PBEsol gives rhombohedral MoSc2CaO6 in R3 a largest local spin magnetic moment μ_spin of 1.153 μB.